First-principles data

With DFT-PBEsol, we obtain for rhombohedral TiNbRu4Al2 (space group R-3m) an a-axis length of 4.297 Å, a length of lattice vector c of 21.05 Å, a ρ of 8.869 g/cm^3, an average nearest-neighbour interatomic distance of 2.611 Å and a shortest interatomic distance of 2.595 Å.
With DFT-PBEsol, we obtain for a Sn substitutional on Ga (site 2 of 3) in rhombohedral Ga5AlN5P (space group R3) (site fraction 1/10) (remark: doubtful: the moment doesn't fit the electron count, so bands are partly filled on this k-mesh) a total magnetization of the cell of 0.750 μ_B and a largest atomic spin magnetic moment of 0.140 μ_B.
Calculations on a neutral interstitial H atom in tetragonal Tc2Al (space group I4/mmm) (aluminum-rich, 27 atoms/cell) with DFT-PBEsol yield a defect formation energy of 0.50 eV.
Calculations on trigonal HgZn2S2Se (space group P3m1) with MACE-MPA-0+D3(BJ) (machine-learned potential) yield an isotropic shear modulus μ (Hill approximation) of 14.58 GPa, a Hill Young's modulus EH of 40.60 GPa, an elastic tensor component C11 of 82.77 GPa, an elastic tensor component C12 of 48.76 GPa, an elastic tensor component C13 of 45.64 GPa and an elastic tensor component C33 of 125.2 GPa.
With DFT-PBE, we obtain for rhombohedral Cd5Zn2SSe6 (space group R3m) a computed max. energy gap near EF of 0.600 eV and a computed E_gap (HOMO-LUMO) of 0.600 eV.
Calculations on tetragonal Ba2WTeO8 (space group I-4) with DFT-PBE yield a formation enthalpy of -2.20 eV/atom.
With DFT-PBEsol, we obtain for the (100) surface of SrCu2O3 (space group Pmmn) (5.9 Å film) a specific surface energy of 0.95 J/m².
Calculations on a neutral vacancy on the Rb sublattice in cubic CsRbPdCl6 (space group F-43m) (36-atom cell, μi = μi(pure element)) with PET-OMat-S (machine-learned potential) yield a defect formation energy of 4.94 eV.
Calculations on a Ga substitutional on Si (next to 3 Ge and 1 Si) in trigonal GeSi2 (space group P3m1) (site fraction 1/16) with MS2 (remark: doubtful: it includes the strain energy of another functional's geometry) yield a substitution energy E_sub of 0.67 eV.
Calculations on the (111) fcc Ni surface (10.0 Å thick) with DFT-PBEsol yield a specific surface energy of 2.30 J/m². In the lab, Ni (Fm-3m) shows a mean surface energy of 1.9 J/m² (at high temperature, weighted wire creep).
With PET-MAD-S 1.6 (machine-learned potential), we obtain for the (100) orthorhombic RuC2 surface (space group Pmmn) (5.1 Å thick) (remark: doubtful: the cells may differ in a second way, such as a distortion that only some of them made, so their differences needn't come from the stated change) a specific surface energy of 3.13 J/m².
With rigid-ion Morse (force field), we obtain for the (010) orthorhombic SiO2 surface (space group Pna2_1) (14.2 Å thick) (remark: doubtful) a specific surface energy of 2.02 J/m². Experimentally, SiO2 (phase not stated) has a mean surface energy of 0.287 J/m².
Calculations on the (11-20) surface of CaBaS2 (space group R-3m) (4.2 Å film) with HSE06@PBE yield a computed direct band gap of 3.624 eV.
Calculations on the (100) orthorhombic PbSn surface (space group Pmma) (11.9 Å thick) with WC yield a density of states within about 0.2 eV of the Fermi energy of 0.407 states/eV per atom.
With DFT-PBEsol, we obtain for a neutral vacancy on the P sublattice (next to 6 Ti) in hexagonal TiWCP (space group P-6m2) (calculated in a cell of 32 atoms) a density of states within about 0.4 eV of the Fermi energy of 0.453 states/eV per atom.
Calculations on the (100) monoclinic RuNiGe2 surface (space group P2_1) (4.8 Å thick) with MACE-MPA-0 (machine-learned potential) yield a specific surface energy of 1.21 J/m².
Calculations on the (110) tetragonal Fe3Co2Pt surface (space group P4/mmm) (3.9 Å thick) with DFT-PBE yield an average nearest-neighbour interatomic distance of 2.420 Å, a height difference between the highest and lowest nuclei in the film of 1.927 Å and a shortest interatomic distance of 2.371 Å.
With optB88-vdW, we obtain for a sheet of LuTlPI (space group R3m) (3 layers) (remark: doubtful) an ionization potential of 5.50 eV.
Calculations on the (100) orthorhombic Si2CN4 surface (space group Aea2) (11.0 Å thick) with DFT-PBEsol yield an ionization potential of 6.63 eV.
With PET-OMAD-S+D3(BJ) (machine-learned potential), we obtain for cubic ordered Al0.75In0.25Sb (space group P-43m) a volume of 29.4 Å^3/atom.
Calculations on the (10-11) corundum-type Ga2O3 surface (8.4 Å thick) with DFT-PBE yield an average nearest-neighbour interatomic distance of 1.867 Å, a height difference between the highest and lowest nuclei in the film of 8.207 Å and a shortest interatomic distance of 1.807 Å.
With r²SCAN+rVV10, we obtain for a 2D sheet of monoclinic GaNbS2Se2 (space group Pm) (1 ML) (remark: doubtful) a conduction band minimum below the vacuum level of 5.39 eV.
With DFT-PBE, we obtain for the (11-20) surface of GaAl4PAs4 (space group R3m) (4.0 Å film) a conduction band minimum below the vacuum level of 3.70 eV.
Calculations on rhombohedral Ge2SnN4 (space group R3m) with PET-MAD-S 1.6 (machine-learned potential) yield a formation enthalpy of 0.03 eV/atom.
With DFT-PBE, we obtain for the (11-20) hcp Ir surface (space group P6_3/mmc) (6.9 Å thick) a specific surface energy of 2.78 J/m².
With DFT-PBE, we obtain for the (11-20) trigonal SnGe2SeTe2 surface (space group P3m1) (8.5 Å thick) a computed E_gap of 0.71 eV.
Calculations on Te substituting for S in Pd2Se3S (space group P21) (1 in 4) with PET-OMat-S (machine-learned potential) (remark: doubtful: it includes the strain energy of another functional's geometry) yield a substitution energy E_sub of 0.02 eV.
Calculations on a neutral Cd-on-Zn antisite defect in tetragonal ordered Cd0.5Zn0.5S (space group P-4m2) (32-atom cell, μi = μi(pure element)) with MACE-MPA-0 (machine-learned potential) yield a defect formation energy of 0.34 eV.
Calculations on the (11-20) rhombohedral Hf2CH surface (space group R-3m) (6.5 Å thick) with DFT-PBEsol yield a density of states within about 0.2 eV of the Fermi energy of 0.665 states/eV per atom.
Calculations on trigonal ordered In0.5Ga0.5Se0.75Te0.25 (space group P3m1) with optB86b-vdW yield a computed E_gap (HOMO-LUMO) of 0.104 eV.
Calculations on the (110) surface of LiRhAl2 (space group Fm-3m) (12.7 Å film) with DFT-PBEsol yield a computed E_gap of 0.00 eV.
Calculations on the (001) B20 FeSi surface (6.6 Å thick) with DFT-PBEsol (remark: doubtful) yield an average nearest-neighbour interatomic distance of 2.279 Å, a height difference between the highest and lowest nuclei in the film of 5.133 Å and a shortest interatomic distance of 2.266 Å.